Simulation summary

With HSE06, we obtain for C substituting for O (site 1 of 2) in ZnTa2O6 (P42/mnm) (8.33% C) a length of lattice vector a of 4.772 angstrom, a lattice parameter c of 9.288 angstrom, a mean dopant-site bond length (CN = 3) of 2.154 angstrom and a ΔV_atom/V_atom of 2.272 %. Calculations on Nb at the Sc position in cubic Pt2 Sc1 Y1 (Fm-3m) (1 in 8) with PBEsol yield a substitution energy of 2.2 eV.